| crystal | case | functional | remark | core-level W 4f7/2 binding energy (from the Fermi level, calibrated to one measured line) [eV] | core-level W 4f7/2 binding-energy shift (relative to the substrate's own line) [eV] | initial-state part of the W 4f7/2 shift (relative to the substrate's own line) [eV] | final-state (screening) part of the W 4f7/2 shift (relative to the substrate's own line) [eV] |
|---|---|---|---|---|---|---|---|
| pristine W(110) | surface W atom (bonded to 10 W, and to O and Mo of the adsorbate; 0.1 Å above the adsorbate-free surface's top heavy atom) beside the adsorbed product of the step MoO2Cl2 → MoOCl2* + O*, coverage 0.88 × 10¹⁴ cm⁻² | r2SCAN ΔSCF on r2SCAN+rVV10 geometries | its lab check passed, but had no case like this; the product may have lower forms | 31.32 | -0.07 | 0.03 | -0.10 |